Calculated properties

HSE06 gives an interstitial manganese atom in beta-carborundum (at the global minimum of its migration energy profile) (remark: not checked against measurements) a relaxation volume (charge +1, Fermi level at the valence band top) of 7.5 Å³ and a relaxation volume (charge +1, Fermi level at the conduction band bottom) of 7.1 Å³.
r²SCAN predicts that the complex formed by a missing aluminum atom and an interstitial oxygen atom in Al3Ti (titanium trialuminide) (I4/mmm, #139) (vacancy on the 4d Al site, in a hole beside the vacant site, D022 structure) has a relaxation volume (256-site supercell) of 1.9 Å³, a distance from the defect atom to the nearest Al atom of 1.94 Å, a distance from the O defect atom to the center of the vacant site of 2.25 Å and a Bader charge of the O defect atom of -1.78 e.
HSE06 gives the complex formed by tungsten replacing hafnium and scandium replacing hafnium in m-hafnium(IV) oxide (most stable configuration of each charge state) (remark: not checked against measurements) a relaxation volume (charge +1, Fermi level at the valence band top) of -5.6 Å³, a relaxation volume (charge +1, Fermi level at the conduction band bottom) of -5.5 Å³, a slope of the formation energy with tensile biaxial strain in the (001) plane (charge +1, Fermi level at the valence band top) of 131 meV/% and a slope of the formation energy with tensile strain under uniaxial stress along [100] (charge +1, Fermi level at the valence band top) of 65 meV/%.
DD-r2SCAN predicts that F on O's site next to Si on Hf's site in HfSiO4 (I41/amd) (in its lowest form at each charge) (remark: not checked against measurements) has a relaxation volume (charge +1, Fermi level at the valence band top) of -6.5 Å³, a relaxation volume (charge +1, Fermi level at the conduction band bottom) of -2.6 Å³, a slope of the formation energy with tensile biaxial strain in the (001) plane (charge +1, Fermi level at the valence band top) of 326 meV/%, a slope of the formation energy with tensile strain under uniaxial stress along [100] (charge +1, Fermi level at the valence band top, minimum over orientations) of 71 meV/% and a slope of the formation energy with tensile strain under uniaxial stress along [100] (charge +1, Fermi level at the valence band top, maximum over orientations) of 238 meV/%.
PBEsol predicts that an interstitial potassium atom in sinoite (disilicon dinitride oxide) (at the global minimum of its migration energy profile) (remark: not checked against measurements) has a relaxation volume (charge +1, Fermi level at the valence band top) of 9.5 Å³ and a relaxation volume (charge +1, Fermi level at the conduction band bottom) of 19.9 Å³.
HSE06 gives the complex formed by hafnium replacing aluminum and hafnium replacing aluminum in AlN (aluminium nitride) (most stable configuration of each charge state) (remark: not checked against measurements) a relaxation volume (charge -1, Fermi level at the valence band top) of 20.1 Å³, a relaxation volume (charge -1, Fermi level at the conduction band bottom) of 13.1 Å³, a slope of the formation energy with tensile biaxial strain in the (001) plane (charge -1, Fermi level at the valence band top) of -623 meV/%, a slope of the formation energy with tensile strain under uniaxial stress along [100] (charge -1, Fermi level at the valence band top, minimum over orientations) of -230 meV/% and a slope of the formation energy with tensile strain under uniaxial stress along [100] (charge -1, Fermi level at the valence band top, maximum over orientations) of -204 meV/%.
HSEsol gives the complex formed by tin replacing gallium and cadmium replacing gallium in GaN (gallium mononitride) (most stable configuration of each charge state) (remark: not checked against measurements) a relaxation volume (charge +1, Fermi level at the valence band top) of 14.7 Å³, a relaxation volume (charge +1, Fermi level at the conduction band bottom) of 20.6 Å³, a slope of the formation energy with tensile biaxial strain in the (001) plane (charge +1, Fermi level at the valence band top) of -381 meV/%, a slope of the formation energy with tensile strain under uniaxial stress along [100] (charge +1, Fermi level at the valence band top, minimum over orientations) of -132 meV/% and a slope of the formation energy with tensile strain under uniaxial stress along [100] (charge +1, Fermi level at the valence band top, maximum over orientations) of -125 meV/%.
DD-r2SCAN predicts that the complex formed by silicon replacing indium and nitrogen replacing oxygen in bixbyite diindium trioxide (most stable configuration of each charge state) (remark: not checked against measurements) has a relaxation volume (charge +3, Fermi level at the valence band top) of -0.3 Å³ and a relaxation volume (charge +3, Fermi level at the conduction band bottom) of 16.8 Å³.
HSE06 predicts that the complex formed by a carbon interstitial and arsenic at a substitutional site in cubic diamond (carbon) (most stable configuration of each charge state) has a relaxation volume (charge 0) of 20.6 Å³, a slope of the formation energy with tensile biaxial strain in the (001) plane (charge 0, minimum over orientations) of -1277 meV/%, a slope of the formation energy with tensile biaxial strain in the (001) plane (charge 0, maximum over orientations) of -641 meV/%, a slope of the formation energy with tensile strain under uniaxial stress along [110] (charge 0, minimum over orientations) of -697 meV/% and a slope of the formation energy with tensile strain under uniaxial stress along [110] (charge 0, maximum over orientations) of -262 meV/%.
HSE06 gives Bi on Si's site next to C on Si's site in diamond cubic Si (Fd-3m) (in its lowest form at each charge) a relaxation volume (charge -1, Fermi level at the valence band top) of -6.8 Å³, a relaxation volume (charge -1, Fermi level at the conduction band bottom) of -3.9 Å³, a slope of the formation energy with tensile biaxial strain in the (001) plane (charge -1, Fermi level at the valence band top) of 52 meV/%, a slope of the formation energy with tensile strain under uniaxial stress along [110] (charge -1, Fermi level at the valence band top, minimum over orientations) of -39 meV/% and a slope of the formation energy with tensile strain under uniaxial stress along [110] (charge -1, Fermi level at the valence band top, maximum over orientations) of 88 meV/%.
r²SCAN predicts that an interstitial germanium atom in zinc-blende ZnS (F-43m, #216) (at the global minimum of its migration energy profile) (remark: a rival form or path lies close; not checked against measurements) has a relaxation volume (charge 0) of 31.8 Å³.
HSEsol gives the complex formed by silicon replacing aluminum and magnesium replacing aluminum in alpha-aluminum(III) oxide (R-3c, #167) (most stable configuration of each charge state) (remark: the pair may not be bound; not checked against measurements) a relaxation volume (charge -2, Fermi level at the valence band top) of 13.3 Å³, a relaxation volume (charge -2, Fermi level at the conduction band bottom) of -2.6 Å³, a slope of the formation energy with tensile biaxial strain in the (001) plane (charge -2, Fermi level at the valence band top) of -578 meV/%, a slope of the formation energy with tensile strain under uniaxial stress along [100] (charge -2, Fermi level at the valence band top, minimum over orientations) of -220 meV/% and a slope of the formation energy with tensile strain under uniaxial stress along [100] (charge -2, Fermi level at the valence band top, maximum over orientations) of -193 meV/%.
DD-r2SCAN gives Os on Ge's site in diamond-cubic Ge (Fd-3m) (in its lowest form at each charge) a relaxation volume (charge 0) of -3.1 Å³, a slope of the formation energy with tensile biaxial strain in the (001) plane (charge 0) of 19 meV/% and a slope of the formation energy with tensile strain under uniaxial stress along [110] (charge 0) of 9 meV/%.
DD-r2SCAN predicts that the complex formed by a missing phosphorus atom and magnesium replacing gallium in GaP (gallium monophosphide) (most stable configuration of each charge state) (remark: not checked against measurements) has a relaxation volume (charge -2, Fermi level at the valence band top) of -14.3 Å³, a relaxation volume (charge -2, Fermi level at the conduction band bottom) of -8.6 Å³, a slope of the formation energy with tensile biaxial strain in the (001) plane (charge -2, Fermi level at the valence band top, minimum over orientations) of 19 meV/%, a slope of the formation energy with tensile biaxial strain in the (001) plane (charge -2, Fermi level at the valence band top, maximum over orientations) of 241 meV/%, a slope of the formation energy with tensile strain under uniaxial stress along [110] (charge -2, Fermi level at the valence band top, minimum over orientations) of -26 meV/% and a slope of the formation energy with tensile strain under uniaxial stress along [110] (charge -2, Fermi level at the valence band top, maximum over orientations) of 146 meV/%.
DD-r2SCAN gives Au on Ga's site in zinc-blende GaAs (F-43m) (in its lowest form at each charge) a relaxation volume (charge -2, Fermi level at the valence band top) of 6.2 Å³, a relaxation volume (charge -2, Fermi level at the conduction band bottom) of -30.3 Å³, a slope of the formation energy with tensile biaxial strain in the (001) plane (charge -2, Fermi level at the valence band top) of -33 meV/% and a slope of the formation energy with tensile strain under uniaxial stress along [110] (charge -2, Fermi level at the valence band top) of -16 meV/%.
r²SCAN predicts that migration of the phosphorus interstitial in Ni2Al3 (P-3m1, #164) (kick-out geometry at rest (P replaces Al, which is ejected), at the highest saddle point of 3D diffusion, nearest neighbours 4 Ni + 5 Al, Al and Ni host atoms relaxed off their sites) (remark: rough, from a coarse k-mesh) has a relaxation volume of 6.7 Å³.
r²SCAN gives the complex formed by a missing oxygen atom and hafnium replacing aluminum in rhombohedral perovskite lanthanum aluminium oxide (most stable configuration of each charge state) (remark: rough, as the host's stress is far from linear; not checked against measurements) a relaxation volume (charge +1, Fermi level at the valence band top) of 12.2 Å³, a relaxation volume (charge +1, Fermi level at the conduction band bottom) of 11.3 Å³, a slope of the formation energy with tensile biaxial strain in the (001) plane (charge +1, Fermi level at the valence band top) of -243 meV/%, a slope of the formation energy with tensile strain under uniaxial stress along [100] (charge +1, Fermi level at the valence band top, minimum over orientations) of -85 meV/% and a slope of the formation energy with tensile strain under uniaxial stress along [100] (charge +1, Fermi level at the valence band top, maximum over orientations) of -37 meV/%.
DD-r2SCAN predicts that the complex formed by nitrogen replacing oxygen and lanthanum replacing zirconium in ZrSiO4 (zirconium(IV) silicate) (I41/amd, #141) (most stable configuration of each charge state) (remark: the pair may not be bound; not checked against measurements) has a relaxation volume (charge -2, Fermi level at the valence band top) of 21.3 Å³, a relaxation volume (charge -2, Fermi level at the conduction band bottom) of 12.7 Å³, a slope of the formation energy with tensile biaxial strain in the (001) plane (charge -2, Fermi level at the valence band top) of -377 meV/%, a slope of the formation energy with tensile strain under uniaxial stress along [100] (charge -2, Fermi level at the valence band top, minimum over orientations) of -182 meV/% and a slope of the formation energy with tensile strain under uniaxial stress along [100] (charge -2, Fermi level at the valence band top, maximum over orientations) of -177 meV/%.
DD-r2SCAN predicts that B on Mg's site next to Na on Mg's site in MgO (Fm-3m) (in its lowest form at each charge) (remark: not checked against measurements) has a relaxation volume (charge -1, Fermi level at the valence band top) of 6.4 Å³ and a relaxation volume (charge -1, Fermi level at the conduction band bottom) of -4.0 Å³.
PBEsol predicts that interstitial Sb in rutile GeO2 (P42/mnm) (in the lowest form on its migration path) (remark: a rival form or path lies close; not checked against measurements) has a relaxation volume (charge +3, Fermi level at the valence band top) of 32.7 Å³ and a relaxation volume (charge +3, Fermi level at the conduction band bottom) of 57.4 Å³.
HSE06 gives In on Sn's site next to Sb on Sn's site in rutile SnO2 (P42/mnm) (in its lowest form at each charge) (remark: not checked against measurements) a relaxation volume (charge 0) of 1.3 Å³, a slope of the formation energy with tensile biaxial strain in the (001) plane (charge 0) of -14 meV/% and a slope of the formation energy with tensile strain under uniaxial stress along [100] (charge 0) of -3 meV/%.
DD-r2SCAN gives the complex formed by tin replacing indium and magnesium replacing indium in InP (indium monophosphide) (most stable configuration of each charge state) a relaxation volume (charge 0) of -2.4 Å³, a slope of the formation energy with tensile biaxial strain in the (001) plane (charge 0, minimum over orientations) of 7 meV/%, a slope of the formation energy with tensile biaxial strain in the (001) plane (charge 0, maximum over orientations) of 11 meV/%, a slope of the formation energy with tensile strain under uniaxial stress along [110] (charge 0, minimum over orientations) of 3 meV/% and a slope of the formation energy with tensile strain under uniaxial stress along [110] (charge 0, maximum over orientations) of 5 meV/%.
HSE06 gives tin replacing cadmium in CdTe (cadmium(II) telluride) (most stable configuration of each charge state) (remark: not checked against measurements) a relaxation volume (charge 0) of 20.5 Å³, a slope of the formation energy with tensile biaxial strain in the (001) plane (charge 0) of -36 meV/% and a slope of the formation energy with tensile strain under uniaxial stress along [110] (charge 0) of -18 meV/%.
r²SCAN gives P bound to the Ti vacancy in TiSi (titanium monosilicide) (Pnma, #62) (P surrounded by 2 Si and 6 Ti, one Si atom transferred from the Si to the Ti sublattice) (remark: rough, from a coarse k-mesh) a relaxation volume of 0.7 Å³.
r²SCAN predicts that the complex formed by a missing oxygen atom and niobium replacing zirconium in monoclinic zirconium(IV) oxide (most stable configuration of each charge state) (remark: not checked against measurements) has a relaxation volume (charge +1, Fermi level at the valence band top) of -5.8 Å³, a relaxation volume (charge +1, Fermi level at the conduction band bottom) of -5.7 Å³, a slope of the formation energy with tensile biaxial strain in the (001) plane (charge +1, Fermi level at the valence band top) of 104 meV/% and a slope of the formation energy with tensile strain under uniaxial stress along [100] (charge +1, Fermi level at the valence band top) of 56 meV/%.
HSE06 gives Fe on Ga's site next to S on O's site in β-Ga2O3 (C2/m) (in its lowest form at each charge) (remark: not checked against measurements) a relaxation volume (charge -1, Fermi level at the valence band top) of 15.3 Å³ and a relaxation volume (charge -1, Fermi level at the conduction band bottom) of 7.9 Å³.
HSE06 predicts that an interstitial iron atom in β-trisilicon tetranitride (most stable configuration of each charge state) (remark: not checked against measurements) has a relaxation volume (charge +2, Fermi level at the valence band top) of 2.2 Å³ and a relaxation volume (charge +2, Fermi level at the conduction band bottom) of 6.6 Å³.
r2SCAN (VASP) predicts that Ir on Ag's site at the coherent twin boundary on (111) in Ag (Fm-3m) has a relaxation volume (far from the fault) of -10.7 Å³.
r²SCAN predicts that I bound to the Al vacancy in NiAl (nickel monoaluminide) (Pm-3m, #221) (I adjacent to 8 Ni and 6 Al) (remark: rough, from a coarse k-mesh) has a relaxation volume of 12.6 Å³.
r²SCAN predicts that the complex formed by lithium replacing beryllium and fluorine replacing oxygen in alpha-beryllium monoxide (most stable configuration of each charge state) (remark: the pair may not be bound; not checked against measurements) has a relaxation volume (charge -2, Fermi level at the valence band top) of 14.7 Å³, a relaxation volume (charge -2, Fermi level at the conduction band bottom) of -1.1 Å³, a slope of the formation energy with tensile biaxial strain in the (001) plane (charge -2, Fermi level at the valence band top) of -377 meV/%, a slope of the formation energy with tensile strain under uniaxial stress along [100] (charge -2, Fermi level at the valence band top, minimum over orientations) of -165 meV/% and a slope of the formation energy with tensile strain under uniaxial stress along [100] (charge -2, Fermi level at the valence band top, maximum over orientations) of -99 meV/%.
r²SCAN gives He bound to the Ta vacancy in TaN (tantalum(III) nitride) (P-62m, #189) (lowest-energy Ta site, He coordinated by 6 N and 2 Ta) (remark: rough, from a coarse k-mesh) a relaxation volume of -1.1 Å³.
DD-r2SCAN gives the complex formed by titanium replacing hafnium and aluminum replacing hafnium in HfZrO4 (hafnium zirconate) (Pc, #7) (ordered alloy, ground-state structure in each charge state) (remark: not checked against measurements) a relaxation volume (charge -1, Fermi level at the valence band top) of -5.1 Å³, a relaxation volume (charge -1, Fermi level at the conduction band bottom) of -7.2 Å³, a slope of the formation energy with tensile biaxial strain in the (001) plane (charge -1, Fermi level at the valence band top) of 60 meV/% and a slope of the formation energy with tensile strain under uniaxial stress along [100] (charge -1, Fermi level at the valence band top) of -26 meV/%.